Calculated properties

crystal & space group & system & functional & average nearest-neighbour interatomic distance [Å] & mean Sn-site bond distance (CN = 4) [Å] \\
\hline
MgCdSn2O4 & Pm & on the lattice of MgCdZn2O4 & PBEsol & 1.975 & 2.137 \\